(0001) surface of β-Si₃N₄ with NH₂ and NH coverages of 6.0 and 6.0 nm⁻², C atom (in C6H18HfN3; bonded to 2 H, N and C; one of 2 alike) of the adsorbed product of the step N-Hf(NEtMe)3* + NH3 → N-Hf(NH2)(NEtMe)2* + HNEtMe (earlier: Hf(NEtMe)4 binds at N-H and loses NEtMe as HNEtMe), coverage = 0.67/nm2 | r2SCAN ΔSCF on r2SCAN+rVV10 geometries (remark: its lab check passed, but had no case like this; the product may have lower forms) | core-level C 1s binding energy (from the vacuum level of the adsorbate-free surface, calibrated to one measured line) 289.17 eV
monoclinic hafnium(IV) oxide, substitutional Br on the O site (Br_O), O site with 3 Hf ligands, mean bond length 2.08 Å, net spin moment 0 μB when the charge is +5 and 1 μB when it is +4 | r²SCAN (remark: it has rearranged away from the named sites; one charge is never the lowest (negative U); an unsure charge correction; one charge would lose its carrier to a band; the host also self-traps holes; such barriers missed their lab check, and real ones can be far lower) | classical capture barrier from the configuration-coordinate curves (hole capture at charge +4) 0.82 eV
H atom transfer from adsorbed SiH₂N(CH₃)₂ to the Si-terminated CoSi₂(111) surface, leaving SiHN(CH₃)₂* | r2SCAN+rVV10//rev-vdW-DF2 (remark: the same calculation in rev-vdW-DF2 missed its lab check) | activation barrier from the adsorbed reactant 0.56 eV
diamond cubic Si (Fd-3m), B on Si's site next to Ga on Si's site, charge -1, spin 1/2, about C3v symmetry, nucleus: Si with 4 Si at 2.36 to 2.40 Å, 3.63 Å from the atom with the most spin, mean of 3 alike | DD-PBE0 on HSE06 geometries (remark: probably depends on the cell's size; the isotropic part lacks core polarization) | isotropic ²⁹Si hyperfine coupling a -16.5 MHz | axial ²⁹Si hyperfine coupling b (A∥ = a + 2b) -5.48 MHz
atomic O adsorbed on fluorinated α-Al2O3(0001), with 15.3 bridging F per nm², adsorbate loading of 0.73 per nm² | HSE06-D3//r2SCAN+rVV10 (remark: not checked against measurements; at best metastable, as a reacted form is lower in r2SCAN+rVV10) | adsorption energy (negative if bound) -0.07 eV | adsorption energy (against half a free O2 molecule) 2.65 eV
N solute at the (112̄2)[11̄00] STGB in hcp Ru, 1.06 solutes per nm² of boundary | RPBE (remark: the same calculation in r2SCAN missed its lab check) | segregation energy from its most stable site in bulk Ru (negative if bound) (most stable site) -0.63 eV
α-cristobalite SiO2(101) with 4.9 single silanols per nm², surface O atom (bonded to Si, and to Mg of the adsorbate; 0.3 Å below the adsorbate-free surface's top heavy atom) beside the adsorbed product of the step O-Mg(C5H5)* + H2O → O-Mg(OH)* + CpH (earlier: MgCp2 binds at O-H and loses Cp as CpH), coverage 0.61 per nm² | r2SCAN ΔSCF on r2SCAN+rVV10 geometries (remark: its lab check passed, but had no case like this; the product may have lower forms) | core-level O 1s binding energy (from the vacuum level of the adsorbate-free surface, calibrated to one measured line) 535.94 eV | core-level O 1s binding-energy shift (relative to the substrate's own line) -2.03 eV | initial-state part of the O 1s shift (relative to the substrate's own line) -1.94 eV | final-state (screening) part of the O 1s shift (relative to the substrate's own line) -0.09 eV
initially bare amorphous InGaZnO₄ slab with 6.0 O/nm² removed and 2 Br added in place of each, removal of one surface atom as InBr3(g), A = 1.16 nm² per surface cell | r2SCAN+rVV10 (remark: not checked against measurements; a rebuilt layer, which a real surface needn't reach; an upper bound; one patch of a glass that a learned potential made) | removal energy (at the easiest site found, with any ligands taken from the surface) 3.49 eV